Formula	Space group	System	Theory	−ΔE_rxn for H2O uptake [eV per molecule]	First-step H2O uptake by mass [%]	−ΔE_rxn for O2 uptake [eV per molecule]	First-step O2 uptake by mass [%]
LaRhO3 (lanthanum rhodate)	Pnma	species: H2O O2	r2SCAN	0.87	12.4	1.53	3.7